Simulation summary

RhNiKBr6 (P312, #149) / r2SCAN+U+rVV10 / atomic volume 29.3 Å³/atom
Zr5SrN7 (Cmcm, #63) / DFT (r2SCAN) / mean Bader basin volume V_Bader of Sr 15.7 Å3 / mean Bader basin volume V_Bader of Zr 11.2 Å3 / mean Bader basin volume V_Bader of N 14.4 Å3
C13H15ClN2O4 (P-1) / r2SCAN+rVV10 / C 2p electron count per atom (filled states) 2.7 / VBM-referenced center of mass of the occupied C 2p partial DOS -5.58 eV / H 1s electron count per atom (filled states) 0.7 / VBM-referenced center of mass of the occupied H 1s partial DOS -5.91 eV / O 2p electron count per atom (filled states) 4.4 / VBM-referenced center of mass of the occupied O 2p partial DOS -4.53 eV
CaSr5O6 (C2/m, #12) / DFT (r2SCAN) / energy separation ΔE to the next valence band 0.00 eV
Zn4Au4Ag5 (I4/m, #87) / DFT (r2SCAN) / atomic volume 16.3 Å³/atom
InY2Rb3O6 (C2/m, #12) / DFT (r2SCAN) / electron effective mass for density of states calculations 0.41 m₀ / electron effective density of states (Nc) at 300 K 6.6e+18 cm⁻³ / spacing of the two lowest CBs 1.82 eV / valence-band hole effective mass 4.0 m₀ / DOS effective mass m*_DOS (holes) 5.8 m₀ / N_v at 300 K 3.5e+20 cm⁻³
CsFeSbF6 (P1) / r2SCAN+U shifted to the HSE06 gap / n (λ = 589 nm, E at 38° to c) 1.55 / n (λ = 589 nm, E at 49° to a) 1.60 / n (λ = 589 nm, E at 55° to a) 1.62
ZrTl3F7 (R3m, #160) / r2SCAN shifted to the HSE06 gap / direct absorption edge (α = 1 μm⁻¹) 4.57 eV / calculated E_onset − E_g 0.25 eV / direct absorption edge (α = 10 μm⁻¹) 4.95 eV / direct absorption coefficient at 589 nm 0.00 per μm / ideal PCE at 0.5 μm absorber thickness (direct transitions only) 0.0 %
Pd8SnAs2 (P-1) / DFT (r2SCAN) / mean atoms-in-molecules (AIM) charge on Pd -0.15 e / mean atoms-in-molecules (AIM) charge on Sn 0.82 e / mean atoms-in-molecules (AIM) charge on As 0.17 e
Ag3SiS4 (I-42m, #121) / DFT (r2SCAN) / ρλ along the worst axis 36.2 ×10⁻¹⁶ Ω m²
SnZn2Ti3 (Cmmm, #65) / DFT (r2SCAN) / Ti 3d electron count per atom (filled states) 3.1 / band center ε_3d − E_F of occupied Ti states -1.82 eV / Zn 3d electron count per atom (filled states) 9.9 / band center ε_3d − E_F of occupied Zn states -7.48 eV / Sn 5s electron count per atom (filled states) 1.5 / band center ε_5s − E_F of occupied Sn states -8.50 eV
La2Rh4AuSn3 (P-4m2) / DFT (r2SCAN) / color coordinate L* 77 / a* (CIELAB colour) 1 / b* 0.00 / metric chroma C*_ab 1
FeDy6Sb2 (P-62m, #189) / r2SCAN+rVV10 / interband ε_2 at 3 eV 12 / interband ε_2 at 5 eV 8.5
Ni2Sb3 (R-3c, #167) / DFT (r2SCAN) / electronic density of states at the Fermi level N(E_F) 0.48 per eV per atom
YCoC6N6 (P6_3/mmc, #194) / r2SCAN + spin-orbit coupling / SOC-induced valence-band spin splitting 0.00 meV / spin-splitting coefficient α_VB 0.00 eV Å / conduction-electron spin splitting 0.00 meV / coefficient α of the linear-in-k spin splitting in the conduction band 0.00 eV Å
BaRh2Sn2 (P21/c), 119Sn Mössbauer spectrum / DFT (r2SCAN) / site-averaged isomer shift δ_IS (CaSnO3 or SnO2 reference) 1.85 mm/s